PET-OMat-S (machine-learned potential) predicts that the (001) face of AlBiS₂ [P2/c] (11.8 Å thick film) has a surface energy of 0.3 J/m².

HSE06+D3(BJ) predicts that a sheet of NbTeI3 [P2/c] (1 layer) has a calculated band gap of 1.5 eV.